Compound; Space group; System; Method; Remark; Result
CaNi4Sn6; I-42m; (100) surface, 10.1 Å film; MACE-MPA-0 (machine-learned potential); -; surface formation energy 0.84 J m⁻²
Cu3Ir; P4/nmm, tetragonal; -; DFT-r2SCAN; -; "lattice parameter along the a axis 2.695 Å; cell length c 13.56 Å; mass per unit volume 12.90 g cm⁻³; mean nearest-neighbour distance 2.529 Å; shortest nearest-neighbor distance 2.489 Å"
IrTi2Si2; C2/m, monoclinic; -; DFT-r2SCAN; -; cell volume per atom 14.9 Å^3/atom
ZnScY2; P4mm, tetragonal; Ca_Y (next to 1 Sc, 8 Y and 4 Zn), 1 in 16; vdW-DF2; -; DOS within ~0.4 eV of EF 1.327 states/eV per atom
Sn2Hf2S5Se3; Pm, monoclinic; Cl_S (site 2 of 5), 1 in 10; r2SCAN+D3(BJ); -; substitutional energy 0.01 eV
Y2MgCaO8; Cm, monoclinic; -; DFT-PBEsol; -; E_mix (ref. CaYO4 and MgYO4, both Cm) -2.411 meV/atom
La3Rh2NiSn3; P-62m; -; DFT (LDA); -; DOS within ~0.2 eV of EF 0.600 states/eV per atom
Ag2Pd9Sc; P4/mmm, tetragonal; Sc_Pd^{0} (site 3 of 4), 24-atom cell; DFT-r2SCAN; -; DOS within ~0.4 eV of EF 0.634 states/eV per atom
TaPd5Al; P4/mmm; -; DFT-r2SCAN; -; "lattice parameter along the a axis 3.985 Å; cell length c 6.866 Å"
(100) AgMg2BaSi surface; I4mm, tetragonal; 9.1 Å film; vdW-DF2; doubtful: it includes the strain energy of another functional's geometry; surface formation energy 0.70 J m⁻²
BaYCuSe3; P21/m; -; PET-OMat-S (machine-learned potential); -; lowest zone-centre optic mode frequency (negative when imaginary) 37.00 cm⁻¹
Zn2HgTe3; I-4m2, tetragonal; -; DFT-HSE06; -; "lattice parameter along the a axis 4.433 Å; cell length c 18.91 Å; mass per unit volume 6.381 g cm⁻³; mean nearest-neighbour distance 2.695 Å; shortest nearest-neighbor distance 2.669 Å"